Calculated properties

At the PET-MAD-S 1.6+D3(BJ) (machine-learned potential) level, HgZnSe$_{2}$ (P$\bar{4}$m2, No. 115) shows an excess enthalpy over a mechanical mixture of F$\bar{4}$3m ZnSe and F$\bar{4}$3m HgSe of 16.13 meV per atom.